According to r2SCAN, for the best-conducting or the mean polarisation, Sr$_{4}$IrIn intermetallic (#15) has a ħω_p of the lowest plasmon (most conductive polarisation or polarisation average) of 8.41 eV.

At the r2SCAN+rVV10, for the best-conducting or the mean polarisation level, Ba$_{3}$NTe (#221) shows a ħω_p of the lowest plasmon (most conductive polarisation or polarisation average) of 1.84 eV.

According to r2SCAN, for the best-conducting or the mean polarisation, Pd$_{2}$CuZn$_{2}$Al intermetallic (#26) (remark: above a zero of ε1 at 2.85 eV that is too damped to count) has a ħω_p of the lowest plasmon (most conductive polarisation or polarisation average) of 13.80 eV.

At the r2SCAN+rVV10, for the best-conducting or the mean polarisation level, the praseodymium indium telluride Pr$_{4}$InTe$_{3}$ (#221) (remark: above a zero of ε1 at 1.73 eV that is too damped to count) shows a ħω_p of the lowest plasmon (most conductive polarisation or polarisation average) of 13.98 eV.

According to r2SCAN+rVV10, for the best-conducting or the mean polarisation, LiCaGa$_{2}$ intermetallic (#63) has a ħω_p of the lowest plasmon (most conductive polarisation or polarisation average) of 12.46 eV.

According to r2SCAN, for the best-conducting or the mean polarisation, the potassium tantalum molybdenum oxide K$_{8}$TaMo$_{7}$O$_{24}$ (#221) has a ħω_p of the lowest plasmon (most conductive polarisation or polarisation average) of 2.04 eV.

At the r2SCAN, for the best-conducting or the mean polarisation level, Mg$_{10}$Ti$_{4}$TaCO$_{9}$N$_{5}$ (#156) (remark: above a zero of ε1 at 1.89 eV that is too damped to count) shows a ħω_p of the lowest plasmon (most conductive polarisation or polarisation average) of 18.23 eV.

At the r2SCAN, for the best-conducting or the mean polarisation level, the sodium strontium silicide NaSr$_{3}$Si$_{4}$ (#25) shows a ħω_p of the lowest plasmon (most conductive polarisation or polarisation average) of 0.80 eV.

According to r2SCAN, for the best-conducting or the mean polarisation, Mg3Hf2N4 (R-3m) (remark: above a zero of ε1 at 1.91 eV that is too damped to count) has a ħω_p of the lowest plasmon (most conductive polarisation or polarisation average) of 16.27 eV.

At the r2SCAN, for the best-conducting or the mean polarisation level, Ag4Bi3 (Immm) shows a ħω_p of the lowest plasmon (most conductive polarisation or polarisation average) of 10.84 eV.

At the r2SCAN, for the best-conducting or the mean polarisation level, Ti$_{2}$NbRe intermetallic (#225) (remark: above a zero of ε1 at 1.88 eV that is too damped to count) shows a ħω_p of the lowest plasmon (most conductive polarisation or polarisation average) of 10.53 eV.

According to r2SCAN, for the best-conducting or the mean polarisation, the lanthanum zinc nitride La$_{3}$Zn$_{2}$N$_{3}$ (#139) (remark: above a zero of ε1 at 1.03 eV that is too damped to count) has a ħω_p of the lowest plasmon (most conductive polarisation or polarisation average) of 12.43 eV.

According to r2SCAN, for the best-conducting or the mean polarisation, ScCu$_{3}$Ga$_{2}$ intermetallic (#164) (remark: above a zero of ε1 at 2.81 eV that is too damped to count) has a ħω_p of the lowest plasmon (most conductive polarisation or polarisation average) of 14.08 eV.

According to r2SCAN+rVV10, for the best-conducting or the mean polarisation, LiMg$_{8}$Cu$_{8}$Sn$_{4}$Ge$_{4}$ (#216) has a ħω_p of the lowest plasmon (most conductive polarisation or polarisation average) of 2.02 eV.

At the r2SCAN+rVV10, for the best-conducting or the mean polarisation level, Bi2InO6 (P42/mnm) shows a ħω_p of the lowest plasmon (most conductive polarisation or polarisation average) of 1.17 eV.

At the r2SCAN, for the best-conducting or the mean polarisation level, PtGaAl intermetallic (#216) (remark: above a zero of ε1 at 2.95 eV that is too damped to count) shows a ħω_p of the lowest plasmon (most conductive polarisation or polarisation average) of 16.60 eV.

At the r2SCAN, for the best-conducting or the mean polarisation level, the titanium tantalum nitride Ti$_{3}$Ta$_{2}$N$_{4}$ (#164) (remark: above a zero of ε1 at 2.97 eV that is too damped to count) shows a ħω_p of the lowest plasmon (most conductive polarisation or polarisation average) of 16.60 eV.

At the r2SCAN, for the best-conducting or the mean polarisation level, Bi1 Hf1 Nd2 O4 (No. 123) shows a ħω_p of the lowest plasmon (most conductive polarisation or polarisation average) of 2.04 eV.

At the r2SCAN, for the best-conducting or the mean polarisation level, Ca4TlPb3 (P4/mmm) (remark: above a zero of ε1 at 2.85 eV that is too damped to count) shows a ħω_p of the lowest plasmon (most conductive polarisation or polarisation average) of 11.72 eV.

At the r2SCAN, for the best-conducting or the mean polarisation level, MgPd4Al3 (I4/mmm) (remark: above a zero of ε1 at 2.60 eV that is too damped to count) shows a ħω_p of the lowest plasmon (most conductive polarisation or polarisation average) of 16.80 eV.

At the r2SCAN, for the best-conducting or the mean polarisation level, Hf4CN3 (R-3m) (remark: above a zero of ε1 at 2.47 eV that is too damped to count) shows a ħω_p of the lowest plasmon (most conductive polarisation or polarisation average) of 18.01 eV.

At the r2SCAN, for the best-conducting or the mean polarisation level, the yttrium bismuth titanium telluride Y$_{4}$BiTiTe$_{4}$ (#87) (wavelength: 633, thickness: 10) (remark: above a zero of ε1 at 1.67 eV that is too damped to count) shows a ħω_p of the lowest plasmon (most conductive polarisation or polarisation average) of 15.82 eV.

According to r2SCAN, for the best-conducting or the mean polarisation, rutile NbO2 (P42/mnm) has a ħω_p of the lowest plasmon (most conductive polarisation or polarisation average) of 2.94 eV.

At the r2SCAN+rVV10, for the best-conducting or the mean polarisation level, Na$_{3}$SnBi$_{2}$ intermetallic (#74) (remark: above a zero of ε1 at 0.25 eV that is too damped to count) shows a ħω_p of the lowest plasmon (most conductive polarisation or polarisation average) of 3.64 eV.

At the r2SCAN+rVV10, for the best-conducting or the mean polarisation level, the barium lead bismuth oxide Ba$_{4}$PbBi$_{3}$O$_{12}$ (#148) shows a ħω_p of the lowest plasmon (most conductive polarisation or polarisation average) of 1.70 eV.

According to r2SCAN, for the best-conducting or the mean polarisation, Al3CrZr24N32 (P-3m1) (remark: above a zero of ε1 at 0.77 eV that is too damped to count) has a ħω_p of the lowest plasmon (most conductive polarisation or polarisation average) of 14.69 eV.

According to PBEsol, for the best-conducting or the mean polarisation, La$_{4}$Al$_{3}$ intermetallic (#191) (wavelength: 350, thickness: 10) has a ħω_p of the lowest plasmon (most conductive polarisation or polarisation average) of 11.28 eV.

According to r2SCAN+rVV10, for the best-conducting or the mean polarisation, the lithium platinum telluride LiPtTe$_{2}$ (#164) (remark: above a zero of ε1 at 1.70 eV that is too damped to count) has a ħω_p of the lowest plasmon (most conductive polarisation or polarisation average) of 18.32 eV.

At the PBEsol, for the best-conducting or the mean polarisation level, Sr$_{2}$Y$_{6}$SbSe$_{7}$ (#225) (wavelength: 555, thickness: 200) (remark: above a zero of ε1 at 1.82 eV that is too damped to count) shows a ħω_p of the lowest plasmon (most conductive polarisation or polarisation average) of 14.07 eV.

According to r2SCAN, for the best-conducting or the mean polarisation, the barium yttrium gallium telluride BaY$_{4}$Ga$_{2}$Te$_{4}$ (#194) (remark: above a zero of ε1 at 1.47 eV that is too damped to count) has a ħω_p of the lowest plasmon (most conductive polarisation or polarisation average) of 14.21 eV.

According to r2SCAN, for the best-conducting or the mean polarisation, the scandium vanadium oxide Sc$_{23}$VO$_{32}$ (#123) (wavelength: 633, thickness: 10) has a ħω_p of the lowest plasmon (most conductive polarisation or polarisation average) of 1.60 eV.

According to r2SCAN, for the best-conducting or the mean polarisation, Ti$_{16}$Co$_{13}$ intermetallic (#217) has a ħω_p of the lowest plasmon (most conductive polarisation or polarisation average) of 10.83 eV.